DFT results

bare (111) surface of cubic bixbyite In₂O₃, surface In atom (bonded to 5 O, and to Cl of the adsorbate; 1.1 Å below the adsorbate-free surface's top heavy atom; one of 3 alike) beside reacted ZrCl4 (split into Cl3Zr (on In and O) and Cl (on In)), surface concentration Γ = 0.56 nm⁻² by r2SCAN+rVV10 (remark: other products may be lower) => shortest bond length In-O 2.09 Å, longest bond length In-O 2.27 Å, bond length In-Cl (to the adsorbate) 2.60 Å